Calculations on BeHgS2 (P-4m2) with DFT-PBEsol yield a formation energy of -0.56 eV/atom.